First-principles data

Formula; System; Method; Largest spin moment on one atom [μB]
vanadium diselenide; ultrathin sheet; optB86b-vdW+U; 1.249